Computed values

Formula & Space group & Case & expt. & Theory & Remark & Result \\
\hline
amorphous InGaZnO4 with 6.9 OH per nm² & - & band of the O-H stretch of hydrogen-bonded OH bonded to two Zn (one mode per cell) at the reacting site before the step O-SiH2(NEt2)* + H2O → O-SiH2(OH)* + HNEt2 (earlier: SiH2(NEt2)2 binds at O-H and loses NEt2 as HNEt2), 1.2 nm² cell & - & r2SCAN+rVV10 & not checked against measurements; one small patch, and a learned potential made the glass & IR band intensity per simulation cell (electric field along the surface normal) 18 km/mol \\
clean iridium (111) surface & - & ordered monolayer of the thiol C11H25NS (R-SH → RS* + ½ H2, R = 11-aminoundecyl), surface density 3.93 molecules per nm², 1 in each cell & - & BEEF-vdW on rev-vdW-DF2 geometries & not checked against measurements & work function of the bare surface 5.72 eV \\
a-GaZnO (Ga:Zn = 5:1) & - & Ga atom (bonded to 4 O at 1.75 to 1.91 Å), quenched sample no. 5, free of defects & - & HSE06 on r2SCAN geometries & such values missed their lab check; a learned potential made the glass & NQCC C_Q for Ga-71 -25.6 MHz \\
the reaction HCN* → CN* + H* on Al-terminated Ni2Al3(10-11) & - & - & - & rev-vdW-DF2 & - & d(C–H) at the transition state for the bond being cleaved 1.79 Å; magnitude of the imaginary vibrational wavenumber at the saddle point, slab kept rigid 751 cm⁻¹; net adsorbate charge at the transition state from Bader analysis -2.74 e; zero-point vibrational energy correction to the forward reaction barrier -0.16 eV \\
TaC & Fm-3m & Os migration by the vacancy mechanism, on Ta's site, paired with a vacancy of Ta & - & RPBE on r2SCAN geometries & not checked against measurements; activation energies built on it missed their lab check & activation energy for migration in three dimensions 4.51 eV; maximum saddle-point energy of the dopant-moving jumps, with the lowest dopant–vacancy pair as zero 3.01 eV \\
the aqueous cleavage of the Si-N bond of SiF3-N(SiH3)2 (a cluster model of silicon nitride) by H3PO4 with H3O⁺ & - & 3 further explicit waters, etchant at 1 mol/L, its parts already together, associative path & - & ωB97M-V/C-PCM//B3LYP-D4 & this method missed its lab check & ΔG of the reactant complex vs. separated reactants (25 °C) 45.1 kJ/mol; activation free energy from the separated reactants to the first transition state (Si–O bond formation) at 25 °C 54.0 kJ/mol; Gibbs free energy at 25 °C of adduct intermediate Int1 referenced to the infinitely separated reactants 52.0 kJ/mol; ΔG‡(TS2, H transfer) measured from the separated reactants at 25 °C 53.2 kJ/mol; Gibbs free energy of the second intermediate (adduct) relative to the separated reactants at 25 °C 36.6 kJ/mol; free energy of the third transition state (Si-N bond breaking) with respect to the isolated reactants at 25 °C 50.8 kJ/mol \\
one bromine atom introduced into the amorphous Ta$_{2}$N structure & - & averaged over cells & - & r2SCAN & not checked against measurements; a cell of the glass isn't fully settled; the settled glass's own saddles weren't calculated, which makes the barrier unsure; an unconverged hop may be higher; a learned potential made the glass & zero-point energy correction to the activation energy for permeation, Br$_{2}$(g) reference 0.02 eV \\
sublimation 1/2 Mg2(thd)2(dmamp)2(s) → MgC17H33NO3(g) & - & crystal of discrete molecules packed in P$\bar{1}$, 1 f.u. in the primitive cell & - & rev-vdW-DF2 & this method missed its lab check on differences between like compounds & zero-point energy change on sublimation -4.1 kJ/mol \\
beta-Ga$_{2}$O$_{3}$ & C2/m & substitutional Ni on the Ga site, octahedrally coordinated Ga site, q = +1, defect density 1e20 cm⁻³, without phonon-carrier scattering & - & PBEsol (partly with r2SCAN force constants) + T-matrix and Boltzmann transport & the same calculation in r2SCAN missed its lab check on dopants that give free carriers; the change in the bonds probably reaches beyond the atoms calculated & average inverse relaxation time for phonon-defect scattering at 1.5 THz (mass term only) 0.012 ns⁻¹; average inverse relaxation time for phonon-defect scattering at 2 THz (mass term only) 0.048 ns⁻¹; average inverse relaxation time for phonon-defect scattering at 3 THz (mass term only) 0.22 ns⁻¹; average inverse relaxation time for phonon-defect scattering at 4 THz (mass term only) 1.8 ns⁻¹; average inverse relaxation time for phonon-defect scattering at 6 THz (mass term only) 2.1 ns⁻¹ \\
pristine W(110) & - & band of the bend of CH bonded to two C and W (mixed with the C-C stretch of CH bonded to two C and W; the highest in wavenumber of 7 such; 3 modes per cell) at the reacting site after the step aniline → NHPh* + H* (aniline dissociates at a bond to H), 1.1 nm² per periodic cell & - & PBEsol & such values missed their lab check in r2SCAN+rVV10; the product may have lower forms & intensity-weighted mean harmonic frequency 1295 cm⁻¹ \\
antipolar Pbca phase of Hf$_{0.5}$Zr$_{0.5}$O$_{2}$ with Gd substituted on 12.5% of the cation sites and 3.12% of the O sites vacant for charge compensation & - & in-plane lattice fixed to the polar phase's (111) plane at -2% biaxial strain, most stable orientation of this phase, one Hf$_{14}$Zr$_{14}$Gd$_{4}$O$_{62}$ special quasirandom structure & - & LDA & not checked against measurements & energy referenced to the polar Pca21 film 4.7 meV per formula unit \\
sulfur-doped 2H-MoSe$_{2}$ (P63/mmc) at a doping level of 3.2×10²⁰ atoms/cm³ (1% Se-site substitution) & - & ordered uncharged dopants in a bulk layered crystal, r2SCAN+rVV10-optimized lattice of the undoped material, spin-orbit effects ignored & - & TASK on r2SCAN+rVV10 geometries & not checked against measurements & rms electron–defect scattering matrix element of the dopant multiplied by supercell volume Ω, for q = 0.76 Å⁻¹ at 0.00 eV from the conduction band edge 3 eV Å³ \\
free-standing (100) slab of tetragonal (P42/nmc) Hf$_{0.5}$Zr$_{0.5}$O$_{2}$ with 8 cation layers & - & 1 HCl adsorbed on each side of the slab per 37 Å² cell, Hf and Zr on alternating planes, indexed to a 3.6 × 3.6 × 5.2 Å bulk cell & - & LDA on r2SCAN+rVV10 geometries & not checked against measurements; the bare film is only metastable & ΔE$_{ads}$ per HCl vs. the bare slab (exothermic if negative) -2.922 eV \\
wurtzite GaN & P63mc & Be on Ga's site next to Fe on Ga's site, charge -1, spin 5/2, about C1 symmetry, nucleus: Ga with 4 N at 1.93 to 1.96 Å, 3.22 Å from the atom with the most spin & - & HSE06 & the isotropic part lacks core polarization & Fermi contact term for ⁶⁹Ga 7.01 MHz; anisotropic part (A∥ − a$_{iso}$)/2 of the ⁶⁹Ga hyperfine interaction 0.92 MHz \\
otherwise H-covered Si(110) & - & reaction GeCl4(g) → GeCl3* + Cl* (dissociative adsorption) at two top atoms that face each other across a trough (bare Si and bare Si), 1.25 nm² cell & - & r2SCAN+rVV10 & not checked against measurements & adsorption energy before reaction (negative if bound) -0.35 eV; energy of the product relative to the separated reactants -2.94 eV \\
pristine (001) facet of C54-type TiSi$_{2}$ & - & surface Si atom (bonded to 2 Si and 4 Ti, and to C of the adsorbate; 0.1 Å below the adsorbate-free surface's top heavy atom) beside intact adsorbed CF, adsorbed at a surface density of 0.64 × 10¹⁴ per cm² & - & PBEsol ΔSCF on r2SCAN+rVV10 geometries & its lab check passed, but had no case like this; the thin slab distorts; the surface is metastable, as it has a lower form; at best metastable, as a reacted form is lower & Si 2p3/2 core-level binding energy (CLBE, Fermi-level reference, aligned to one measured peak) 99.49 eV; E$_{B}$(Si 2p3/2) − E$_{B}$(substrate Si 2p3/2) 0.33 eV \\
reaction NbH3Cp2* → NbH2Cp2* + H* on Si-terminated NbSi2(10-12) precovered with 4.9 I per nm² & - & slab cell with a surface area of 2.05 nm² & - & harmonic transition-state theory on optB88-vdW//rev-vdW-DF2 & the same calculation in rev-vdW-DF2 missed its lab check on clean surfaces' barriers; the surface itself rearranges; may be too fast, as any rise to the separated fragments isn't counted & log10 k$_{f}$(200 °C) in s⁻¹ 5.7; log10 k$_{f}$(300 °C) in s⁻¹ 6.9; log10 k$_{f}$(400 °C) in s⁻¹ 7.9 \\
AlAs & F$\bar{4}$3m & held under 4 GPa hydrostatic compression & AlAs (cubic, F-43m) at ambient pressure: a = 5.661 Å (300 K) & PBEsol & - & unit-cell edge length a 5.582 Å \\
In-Ga-Zn oxide (amorphous, 3:1:1 metal atomic ratio) & - & O atom (bonded to 2 In and 1 Ga; 1.84 Å from the defect) at interstitial H (charge +1; as a hydroxyl; nearest metals Zn at 2.3 Å, In at 2.6 Å, In at 2.6 Å, In at 2.6 Å and In at 3.0 Å) & - & r2SCAN & not checked against measurements; a learned potential made the glass; the structure isn't a minimum in HSE06; includes a lasting rearrangement of the glass; without the cell's charged background, about 0.2 eV higher per unit of positive charge; with the core hole its sign may differ & initial-state ΔBE(O 1s) vs. the O mean in the defect-free film -0.07 eV; ΔE$_{B}$(O 1s, initial state) with respect to the same site in the defect-free cell -0.05 eV \\
TiC & Fm$\bar{3}$m & Rh solute, chemical-potential range limited by precipitation of the pure elements or by vacancies forming spontaneously, without other compounds as competing phases & - & optB86b-vdW on r2SCAN geometries & the same calculation in r2SCAN missed its lab check & equilibrium activation energy Q for diffusion via C vacancies in the Ti-rich limit, measured from its lowest-energy site 3.65 eV; Q (V_C mechanism, equilibrium, C-rich, from the most stable site) 6.23 eV \\
otherwise hydrogen-covered germanium (001)-(2×1) surface & - & reaction SiHCl3(g) → SiHCl2* + Cl* (dissociative adsorption; SiHCl2 goes to the Ge atom and Cl to the B atom) at the two atoms of one dimer (bare Ge and bare B), in-plane supercell area 2.56 nm² & - & RPBE//r2SCAN+rVV10 & r2SCAN+rVV10 missed its lab check on barriers & activation energy from the adsorbed state 0.40 eV; transition state energy with respect to the isolated reactants 0.74 eV; energetic span δE, max(E$_{j}$ − E$_{i}$) with state j after state i 0.74 eV \\
2H-MoSe2 (P63/mmc) with Hf on 4.17% of the Mo sites (6.7×10²⁰ cm⁻³) & - & bulk layered crystal, periodic array of neutral dopants, at the undoped r2SCAN+rVV10 lattice, no spin-orbit coupling & - & TASK on r2SCAN+rVV10 geometries & not checked against measurements; its carriers are neither clearly free nor bound & energy of the conduction valley at 0.25 of the way from K to H relative to the band edge in the undoped host 0.032 eV; change upon doping in the energy offset from the CBM of the conduction valley at fractional position 0.25 on the path from K to H 0.018 eV; E$_{v}$ − E$_{v}$,K (undoped host) 0.330 eV \\
clean cobalt (0001) surface & - & ordered monolayer of the carboxylic acid C13H23F3O2 (R-COOH → RCOO* + ½ H2, R = 12,12,12-trifluorododecyl) & - & r2SCAN+rVV10 on rev-vdW-DF2 geometries & not checked against measurements; a small difference, which magnifies errors & grafting energy per additional molecule between grafting densities of 3.17 and 3.81 nm⁻² (negative = favourable) -2.2 eV; grafting energy per additional molecule between grafting densities of 3.81 and 4.76 nm⁻² (negative = favourable) -2.1 eV \\
silicon vacancy near the interface of HfO$_{2}$/SiO$_{2}$ on Si$_{0.75}$Ge$_{0.25}$(001) coherently strained to Si & - & Si$_{0.75}$Ge$_{0.25}$ side of interface 4 (lower (001) face, against SiO$_{2}$), 7.3 Å deep, coordinated by 1 Ge + 3 Si & - & HISS & one site in one model; shallow levels aren't counted; a nearby site is lower; a lower state of another sort isn't counted; includes a wider rearrangement of the stack; the carrier is trapped on other atoms nearby & lowest-energy charge state with the Fermi level at the Si$_{0.75}$Ge$_{0.25}$ valence band edge 1 e; charge state with the lowest formation energy for E$_{F}$ at the CBM of Si$_{0.75}$Ge$_{0.25}$ -2 e \\
AlSb & F-43m & S on Sb's site, charge +1, no free-carrier scattering, 1e20 defects/cm³ & - & r2SCAN + T-matrix and Boltzmann transport & this method missed its lab check on dopants that give free carriers; the defect's scattering is probably a little low & loss of lattice thermal conductivity (LTC) at 300 K 51 %; Δ(1/κ) at 300 K 16 m K/kW \\
SiH2CH3 adsorbed on Ni/Si-terminated NiSi(111) precovered with 1.9 (EtCp) per nm² & - & 1.54 nm² cell & - & rev-vdW-DF2 & this method missed its lab check on clean surfaces & ΔE$_{form}$ with CH$_{4}$, SiH$_{4}$ and H$_{2}$ gases as the energy reference -0.70 eV \\
a-InGaO (In:Ga = 1:1) & - & O atom (bonded to 1 In and 2 Ga; 3.13 Å from the defect) at an O vacancy (charge 0; the missing O was bonded to 1 In and 2 Ga; nearest metals In at 1.5 Å, Ga at 1.8 Å, Ga at 2.5 Å, Ga at 3.0 Å and Ga at 3.6 Å) & - & r2SCAN & not checked against measurements; a learned potential made the glass; with the core hole its sign may differ & initial-state ΔBE(O 1s) vs. the O mean in the defect-free film 0.69 eV; ΔE$_{B}$(O 1s, initial state) with respect to the same site in the defect-free cell 0.25 eV \\
α-cristobalite SiO$_{2}$(101) with 4.9 F atoms per nm² & - & etch step (*O)2SiF2 + F(g) → (*O)SiF3 + *O• (F• breaking the Si-O back bond, from the Si side; once the site has reacted with 1 HF), 1.63 nm² slab cell & - & transition-state theory on ωB97M-V//r2SCAN+rVV10 with a CCSD(T) cluster correction & this method missed its lab check on barriers; a barrierless path may exist; a structure isn't fully relaxed; semilocal DFT tends to lower or remove radicals' barriers & log10(rate/s⁻¹) per free site, from the gas at 1 Torr and 25 °C -1.6; log10(rate/s⁻¹) per free site, from the gas at 1 Torr and 250 °C 0.9; log10(rate/s⁻¹) per free site, from the gas at 1 Torr and 600 °C 2.2 \\
gas-phase protolysis TaH2Cp2F + HF → TaHCp2F2 + H2 & - & - & - & PW6B95-D3(BJ)//ωB97X-D3(BJ) & the same calculation in ωB97M-V missed its lab check on activation energies & activation enthalpy at 298 K relative to the separated reactants on the singlet surface 37.7 kJ/mol \\
wurtzite AlN & P63mc & Be on Al's site next to Sc on Al's site, charge +1, spin 1, about C1 symmetry, nucleus: Al with 4 N at 1.87 to 1.90 Å, 1.89 Å from the atom with the most spin & - & HSE06 & the isotropic part lacks core polarization & smallest-magnitude principal value of the ²⁷Al hyperfine tensor -12.8 MHz; aluminum-27 A-tensor principal value ranked second by magnitude -14.3 MHz; largest-magnitude principal value of the ²⁷Al hyperfine tensor -14.6 MHz \\
free-standing (101) slab of tetragonal (P42/nmc) HfO$_{2}$ with 5 cation layers & - & atomic oxygen chemisorbed as peroxide, 4 per side in each 45 Å² surface cell, axes of the 3.6 × 3.6 × 5.2 Å cell & - & PBEsol on r2SCAN+rVV10 geometries & not checked against measurements; it may have no barrier to the lower form; only metastable & E$_{surf}$ (mean of both faces, relative to the crystal and free O2 at 0 K) 1.91 J/m^2; absolute vacuum-level difference between the two surfaces 0.01 eV \\
PtSi & Pnma & free-standing [001] nanowire (d = 0.95 nm), 28-atom Pt$_{14}$Si$_{14}$ repeat unit, axial transport at 300 K & - & RPBE on rescaled r2SCAN geometries & not checked against measurements; partly reconstructed from the ideal cut & ballistic conductance 2.32 G₀; ballistic conductance normalised to cross-sectional area 0.248 ×10¹⁵ S/m²; ratio of ballistic conductance per cross-sectional area to that of the bulk 0.646; bulk-normalized conductivity (CRTA, same τ as bulk) 0.207 \\